ZrCoNiSi₂ (zirconium cobalt nickel silicide) in I4̄m2, No. 119, uniaxially strained by +1% along [001]; PET-OMat-S (machine-learned potential) (remark: without LO-TO splitting); highest phonon wavenumber at q = 0 (without LO–TO splitting) 480 cm⁻¹
Hg3ZnSe4 in R3m; MACE-MPA-0 (machine-learned potential) (remark: without LO-TO splitting); highest phonon wavenumber at q = 0 (without LO–TO splitting) 196 cm⁻¹
Mg₃BeSe₂Te₂ in R3m, No. 160; PBEsol (remark: without LO-TO splitting); highest phonon wavenumber at q = 0 (without LO–TO splitting) 465 cm⁻¹
V-Cr compound V₇Cr in I4/mmm, No. 139; HSE06 (remark: without LO-TO splitting); highest phonon wavenumber at q = 0 (without LO–TO splitting) 284 cm⁻¹
CsMg4PAs2 in P4/mmm, -2% biaxial strain in the (100) plane; r2SCAN (remark: without LO-TO splitting); highest phonon wavenumber at q = 0 (without LO–TO splitting) 332 cm⁻¹
LuBrI2 in P21/m; r2SCAN+D3(BJ) (remark: without LO-TO splitting); highest phonon wavenumber at q = 0 (without LO–TO splitting) 164 cm⁻¹
MgZn₅Te₆ (magnesium zinc telluride) in P3m1, No. 156; PBEsol (remark: without LO-TO splitting); highest phonon wavenumber at q = 0 (without LO–TO splitting) 287 cm⁻¹
aluminum arsenate (AlAsO₄) in P2₁, No. 4, with the lattice vectors of AlPO₄; PBEsol (remark: without LO-TO splitting); highest phonon wavenumber at q = 0 (without LO–TO splitting) 1086 cm⁻¹
Al₆P₃As₂Sb in Pmm2, No. 25; r2SCAN (remark: without LO-TO splitting); highest phonon wavenumber at q = 0 (without LO–TO splitting) 452 cm⁻¹
hcp Ni in P63/mmc, +1.5% shear strain between [1-100] and [11-20]; PBEsol (remark: without LO-TO splitting); highest phonon wavenumber at q = 0 (without LO–TO splitting) 307 cm⁻¹
ScBiSb2Se2Te4 in Pm; r2SCAN+D3(BJ) (remark: without LO-TO splitting); highest phonon wavenumber at q = 0 (without LO–TO splitting) 232 cm⁻¹
MgGa₂SiN₄ in I4̄2m, No. 121, -3% (001) biaxial strain; PBEsol (remark: without LO-TO splitting); highest phonon wavenumber at q = 0 (without LO–TO splitting) 816 cm⁻¹
B₄P₂NSb in P4̄m2, No. 115; HISS (remark: without LO-TO splitting); highest phonon wavenumber at q = 0 (without LO–TO splitting) 907 cm⁻¹
ordered Mg₀.₈Zn₀.₂S in I4̄m2, No. 119; PET-OMat-S (machine-learned potential) (remark: without LO-TO splitting); highest phonon wavenumber at q = 0 (without LO–TO splitting) 411 cm⁻¹
Sr2CdI6 in P-31m, at 1.5 GPa; r2SCAN+D3(BJ) (remark: without LO-TO splitting); highest phonon wavenumber at q = 0 (without LO–TO splitting) 152 cm⁻¹
ZrSnS₄ (zirconium tin sulfide) in I4̄, No. 82; PET-OMat-S (machine-learned potential) (remark: without LO-TO splitting); highest phonon wavenumber at q = 0 (without LO–TO splitting) 367 cm⁻¹
ordered MnIn₀.₅Ga₀.₅ in P4/mmm, No. 123; PBEsol (remark: without LO-TO splitting); highest phonon wavenumber at q = 0 (without LO–TO splitting) 258 cm⁻¹
AlBN₂ in Pm, No. 6, uniaxially strained by +1% along [100]; r2SCAN+rVV10 (remark: without LO-TO splitting); highest phonon wavenumber at q = 0 (without LO–TO splitting) 1423 cm⁻¹
Ta3Cr in Immm, on the lattice of V3Cr; MACE-MPA-0 (machine-learned potential) (remark: without LO-TO splitting); highest phonon wavenumber at q = 0 (without LO–TO splitting) 370 cm⁻¹
BaLaCoO₄ (barium lanthanum cobalt oxide) in I4mm, No. 107; r2SCAN (remark: without LO-TO splitting); highest phonon wavenumber at q = 0 (without LO–TO splitting) 603 cm⁻¹
Sn5S2Se2Te in R3m; PBEsol (remark: without LO-TO splitting); highest phonon wavenumber at q = 0 (without LO–TO splitting) 210 cm⁻¹
Mo₂IrSi₃ (molybdenum iridium silicide) in P4/mmm, No. 123, +1% (110) biaxial strain; r2SCAN (remark: without LO-TO splitting); highest phonon wavenumber at q = 0 (without LO–TO splitting) 363 cm⁻¹
CsRbCd2P2 in P4mm, +1.6% biaxial strain in the (001) plane, other dimensions held; PBEsol (remark: without LO-TO splitting); highest phonon wavenumber at q = 0 (without LO–TO splitting) 236 cm⁻¹
Pt-Ni-Cu compound PtNiCu₂ in P4/mmm, No. 123; EAM (force field) (remark: without LO-TO splitting); highest phonon wavenumber at q = 0 (without LO–TO splitting) 278 cm⁻¹